Simulation summary

[HSE06//r2SCAN+rVV10] isolated Mg adatom on a 1T-ZrS2 monolayer (remark: the same calculation in r2SCAN+rVV10 missed its lab check on barriers; the program warned about an electronic state; may depend on the cell and k-mesh): lowest hopping diffusion barrier = 0.698 eV
[PBEsol] a single Ru adatom on Ir(111) with a quarter monolayer of C (remark: not checked against measurements; the added element's arrangement is assumed): lowest hopping diffusion barrier = 1.560 eV
[r2SCAN+rVV10] lone Hf ad-atom on Al(110) (remark: this method missed its lab check on barriers; a lower route may have been missed; the adatom is metastable, as it's lower once it enters or rearranges the surface; it may sink or react before it hops): lowest hopping diffusion barrier = 2.300 eV
[RPBE] a single Cu adatom on Pt(111) with a quarter monolayer of S (remark: not checked against measurements; the added element's arrangement is assumed): lowest hopping diffusion barrier = 0.240 eV
[r2SCAN+rVV10] a single H adatom on Hf(0001) (remark: this method missed its lab check on barriers; the slab's magnetism may be an artefact): lowest hopping diffusion barrier = 0.332 eV
[RPBE] a single Ga adatom on Au(100) (remark: the same calculation in r2SCAN+rVV10 missed its lab check on barriers): lowest hopping diffusion barrier = 0.413 eV
[r2SCAN+rVV10] O/ZrN(100) (single adatom, bare surface) (remark: this method missed its lab check on barriers; the program warned about an electronic state): lowest hopping diffusion barrier = 0.322 eV
[rev-vdW-DF2] F/RuAl(110) (single adatom, bare surface) (remark: the same calculation in r2SCAN+rVV10 missed its lab check on barriers): lowest hopping diffusion barrier = 0.057 eV, adatom migration barrier for hopping in the second most favourable direction = 0.661 eV
[RPBE] a single Y adatom on bare TiN(100) (remark: the same calculation in r2SCAN+rVV10 missed its lab check on barriers; the program warned about an electronic state): lowest hopping diffusion barrier = 0.108 eV
[PBEsol] isolated Hf adatom on a 1T-HfS2 monolayer (remark: the same calculation in r2SCAN+rVV10 missed its lab check on barriers): lowest hopping diffusion barrier = 0.887 eV
[r2SCAN+rVV10] Zn/GaAs(110) (single adatom, bare surface) (remark: this method missed its lab check on barriers; a lower route may have been missed): lowest hopping diffusion barrier = 0.626 eV, adatom migration barrier for hopping in the second most favourable direction = 0.866 eV
[RPBE] a single Na adatom on θ-TaN(0001), with a full layer of NH in the places of the next N (remark: the same calculation in r2SCAN+rVV10 missed its lab check on barriers; an idealized termination): lowest hopping diffusion barrier = 0.258 eV
[PBEsol] lone Si ad-atom on Zn(0001) (remark: the same calculation in r2SCAN+rVV10 missed its lab check on barriers): lowest hopping diffusion barrier = 0.144 eV
[r2SCAN+rVV10] single Pt adatom on monolayer WS2 (remark: this method missed its lab check on barriers): lowest hopping diffusion barrier = 0.564 eV
[RPBE] lone Pt ad-atom on Mo(211) (remark: the same calculation in r2SCAN+rVV10 missed its lab check on barriers): lowest hopping diffusion barrier = 0.326 eV, adatom migration barrier for hopping in the second most favourable direction = 0.915 eV, activation barrier for atomic exchange between the adatom and the surface layer = 1.360 eV
[rev-vdW-DF2] isolated W adatom on a 1T-HfSe2 monolayer (remark: the same calculation in r2SCAN+rVV10 missed its lab check on barriers): lowest hopping diffusion barrier = 0.954 eV
[r2SCAN+rVV10] a single W adatom on Cu(111) with a quarter monolayer of I (remark: not checked against measurements; the adatom is metastable, as it's lower once it enters or rearranges the surface; it may sink or react before it hops; a lower route may have been missed; functionals disagree on its spin; the added element's arrangement is assumed): lowest hopping diffusion barrier = 0.437 eV
[r2SCAN+rVV10] single adsorbed silver atom on (110)-oriented tungsten strained 1.5% in biaxial tension (remark: not checked against measurements): lowest hopping diffusion barrier = 0.221 eV
[r2SCAN+rVV10] one Ti adatom on graphene stretched biaxially by 3% (remark: this method missed its lab check on barriers): lowest hopping diffusion barrier = 0.450 eV
[PBEsol] a single S adatom on Pd(111) (remark: the same calculation in r2SCAN+rVV10 missed its lab check on barriers): lowest hopping diffusion barrier = 0.394 eV
[rev-vdW-DF2] single Pd adatom on monolayer MoSe2 (remark: the same calculation in r2SCAN+rVV10 missed its lab check on barriers): lowest hopping diffusion barrier = 0.365 eV
[PBEsol] single F adatom on monolayer MoTe2 (remark: the same calculation in r2SCAN+rVV10 missed its lab check on barriers): lowest hopping diffusion barrier = 0.145 eV
[r2SCAN+rVV10] single Sb_ad on clean W2N(001) (β-Mo2N type, tetragonal) (remark: this method missed its lab check on barriers; the slab's magnetism may be an artefact; the surface is metastable, as it has a lower form): lowest hopping diffusion barrier = 1.834 eV
[r2SCAN+rVV10] lone S ad-atom on Rh(111) (remark: this method missed its lab check on barriers; the slab's magnetism may be an artefact): lowest hopping diffusion barrier = 0.502 eV